Simulation summary

monoclinic ZrO₂, space group P21/c, doped with indium (12.5% of cation sites) and containing 3.12% compensating oxygen vacancies, fully relaxed, single Zr₂₈In₄O₆₂ SQS by r2SCAN+rVV10 -> effective coordination number (ECN) of In 6.0, mean bond distance of In to its bonded neighbours 2.172 angstrom, effective coordination number (ECN) of Zr 6.5, mean bond distance of Zr to its bonded neighbours 2.135 angstrom, effective coordination number (ECN) of O 3.4, mean bond distance of O to its bonded neighbours 2.140 angstrom
In/Ta co-doped orthorhombic Pbcn Hf₀.₅Zr₀.₅O₂ with 6.25% In and 6.25% Ta on the cation sites, fully relaxed, single Hf₁₄Zr₁₄In₂Ta₂O₆₄ SQS by r2SCAN+rVV10 -> effective coordination number (ECN) of In 5.9, mean bond distance of In to its bonded neighbours 2.150 angstrom, effective coordination number (ECN) of Hf 5.8, mean bond distance of Hf to its bonded neighbours 2.079 angstrom, effective coordination number (ECN) of Zr 5.8, mean bond distance of Zr to its bonded neighbours 2.095 angstrom
polar orthorhombic (Pca21) ZrO₂ with In on 6.25% of the cation sites and compensating vacancies on 1.56% of the O sites, (001) film, in-plane biaxial strain +2%, a single quasi-random Zr₃₀In₂O₆₃ configuration by r2SCAN+rVV10 -> effective coordination number (ECN) of In 6.1, mean bond distance of In to its bonded neighbours 2.203 angstrom, effective coordination number (ECN) of Zr 6.5, mean bond distance of Zr to its bonded neighbours 2.154 angstrom, effective coordination number (ECN) of O 3.3, mean bond distance of O to its bonded neighbours 2.156 angstrom